Computed values

| crystal | space group | case | functional | remark | result |
|---|---|---|---|---|---|
| VCo2Sn | Fm-3m | - | PBE | doubtful | electronic density of states near the Fermi level (within about 0.4 eV) 0.903 states/eV per atom; spin polarisation near the Fermi level 50.25 % |
| Co5Ir3 | Fmm2 | (100) biaxial strain ε = -3.6% (a {11-20} plane of the underlying hexagonal structure) | PBE | - | electronic density of states near the Fermi level (within about 0.4 eV) 1.145 states/eV per atom; spin polarisation near the Fermi level -8.05 %; maximum site-projected spin moment 1.521 μ_B |
| PbCa3 | Pm-3m | - | PBE | doubtful | electronic density of states near the Fermi level (within about 0.4 eV) 0.383 states/eV per atom |
| MoTiS4 | P-6m2 | neutral S_Ti defect, 24-atom host supercell | rev-vdW-DF2 | - | electronic density of states near the Fermi level (within about 0.4 eV) 0.096 states/eV per atom |
| SnNbS2Se2 | P2/m | - | optB88-vdW | - | electronic density of states near the Fermi level (within about 0.4 eV) 0.394 states/eV per atom |
| Cu4SrAs2 | R-3m | S_As defect, with 12.5% sulfur | r²SCAN | - | electronic density of states near the Fermi level (within about 0.4 eV) 0.211 states/eV per atom |
| palladium silicide | P31m | Bi_Si defect (site 2 of 2), 1/9 substitution | LDA | - | electronic density of states near the Fermi level (within about 0.4 eV) 0.194 states/eV per atom |
| ordered Sn0.25Si0.25Ge0.5 | Fmm2 | - | PBEsol | - | electronic density of states near the Fermi level (within about 0.4 eV) 0.371 states/eV per atom |
| rocksalt yttrium arsenide | Fm-3m | - | AM05 | - | electronic density of states near the Fermi level (within about 0.4 eV) 0.120 states/eV per atom |
| NbHfSeSTe2 | - | nanosheet | r²SCAN | - | electronic density of states near the Fermi level (within about 0.4 eV) 0.466 states/eV per atom |
| NiLaBN | P4/nmm | neutral V_La defect, 32-atom host supercell | AM05 | - | electronic density of states near the Fermi level (within about 0.4 eV) 0.360 states/eV per atom |
| omega-tungsten diboride | - | neutral V_B defect (site 1 of 3), 48-atom host supercell | r²SCAN | - | electronic density of states near the Fermi level (within about 0.4 eV) 0.285 states/eV per atom |
| FeRuBi2O6 | R3 | - | r²SCAN | not the ground state | electronic density of states near the Fermi level (within about 0.4 eV) 0.347 states/eV per atom; spin polarisation near the Fermi level -93.12 %; maximum site-projected spin moment 3.714 μ_B |
| PbSnSe2Te | R3m | - | PBE+rVV10L | - | electronic density of states near the Fermi level (within about 0.4 eV) 0.474 states/eV per atom |
| PtMg2Li | R-3m | Au_Li defect, (111)-oriented, in-plane biaxial strain of +2%, 1 of 8 sites doped | LAK | - | electronic density of states near the Fermi level (within about 0.4 eV) 0.323 states/eV per atom |
| VTiSi4 | P2/c | neutral v_Si defect (next to 5 Si, 2 Ti and 3 V), 24-atom host supercell | WC | - | electronic density of states near the Fermi level (within about 0.4 eV) 0.431 states/eV per atom |
| Au2PbP2 | Cmcm | - | LAK | - | electronic density of states near the Fermi level (within about 0.4 eV) 0.308 states/eV per atom |
| BaCuZnAs2 | I-4m2 | Ni substituting for Zn, 20% Ni | r²SCAN | - | electronic density of states near the Fermi level (within about 0.4 eV) 0.377 states/eV per atom |
| orthorhombic NiTiSi | Pnma | - | LDA | - | electronic density of states near the Fermi level (within about 0.4 eV) 0.561 states/eV per atom |
| L12 Au3Ag | Pm-3m | - | LDA | - | electronic density of states near the Fermi level (within about 0.4 eV) 0.279 states/eV per atom |
| Si4C | I-4m2 | Sb_Si defect (site 5 of 5), with 12.5% antimony | LDA | - | electronic density of states near the Fermi level (within about 0.4 eV) 0.213 states/eV per atom |
| Zr2Ti2Si3Ge | P1 | - | r²SCAN | - | electronic density of states near the Fermi level (within about 0.4 eV) 0.378 states/eV per atom |
| ordered MgAl0.5In0.5 | P2/m | neutral Al_i defect, 32-atom host supercell | PBEsol | - | electronic density of states near the Fermi level (within about 0.4 eV) 0.393 states/eV per atom |
| MoTaSe4 | P-6m2 | P_Se defect (next to 3 Ta), 1/16 substitution | vdW-DF-C09 | - | electronic density of states near the Fermi level (within about 0.4 eV) 0.372 states/eV per atom |
| Al3Mg5 | Amm2 | - | PBE | - | electronic density of states near the Fermi level (within about 0.4 eV) 0.431 states/eV per atom |
| Ti2CTe2 | Fmmm | - | LDA | - | electronic density of states near the Fermi level (within about 0.4 eV) 0.649 states/eV per atom |
| Al2CaSi2 | P-3m1 | Ga_Al defect, with 8.33% gallium | PBEsol | - | electronic density of states near the Fermi level (within about 0.4 eV) 0.154 states/eV per atom |
| GaCr3 | Pm-3n | - | PBEsol | - | electronic density of states near the Fermi level (within about 0.4 eV) 0.651 states/eV per atom |
| ordered W0.5Mo0.5Al5 | P312 | - | PW91 | - | electronic density of states near the Fermi level (within about 0.4 eV) 0.193 states/eV per atom |
| Mo2Nb | P-3m1 | - | PBEsol | - | electronic density of states near the Fermi level (within about 0.4 eV) 0.564 states/eV per atom |
| nickel diselenide | Pa-3 | - | PBE | - | electronic density of states near the Fermi level (within about 0.4 eV) 0.599 states/eV per atom |
| Al3PdHf2 | R-3m | Co_Pd defect, 1/4 substitution | WC | - | electronic density of states near the Fermi level (within about 0.4 eV) 0.805 states/eV per atom |